Computed values

Task: estimate the r2SCAN+rVV10 shifted to the HSE06 gap result for TbDyS2Cl2 (space group Pmm2) (remark: 4f levels left out).
Answer: energy at which direct absorption first reaches 1 per micrometre 4.28 eV, calculated excess of the optical onset over the energy gap 0.51 eV, energy at which direct absorption first reaches 10 per micrometre 4.43 eV, direct absorption coefficient at 589 nm 0.00 per μm and ideal solar cell efficiency for a 0.5 μm thick absorber with direct absorption only 0.0 %

Q: What does r2SCAN+U+rVV10 shifted to the HSE06 gap give for NaAgMnI$_4$ (space group I$\bar{4}$)?
A: The energy at which direct absorption first reaches 1 per micrometre is 3.78 eV, the calculated excess of the optical onset over the energy gap is 0.07 eV, the energy at which direct absorption first reaches 10 per micrometre is 4.49 eV, the direct absorption coefficient at 589 nm is 0.00 per μm and the ideal solar cell efficiency for a 0.5 μm thick absorber with direct absorption only is 0.3 %.